BeZnGe2Sb3P (P1)
functional: HSE06
calculated E_gap: 0.69 eV

LaY2CuO6 (Pm)
functional: DD-r2SCANH
calculated E_gap: 2.68 eV

Ga3AlP2Bi2 (P3m1)
functional: PBEsol+D3(BJ)
calculated E_gap: 0.00 eV

ZrTi2S3Se3 (P3m1)
functional: optB88-vdW
calculated E_gap: 0.00 eV